{"compound": "O vacancy near the interface between amorphous HfO2 and monolayer MoS2, HfO2 on top", "system": "within a-HfO2, 6.1 Å beyond interface 2, first shell of 3 Hf", "method": "HSE06+D3(BJ)", "remark": "one site in one model; one charge is only metastable; this method missed its lab check", "thermodynamic charge transition level ε(+1/0) relative to the valence band maximum of monolayer MoS2 [eV]": 3.07, "EC − ε(+1/0) for monolayer MoS2 [eV]": -0.95, "(+1/0) charge transition level above the a-HfO2 VBM [eV]": 3.94, "E_CBM(a-HfO2) − ε(+1/0) [eV]": 1.61}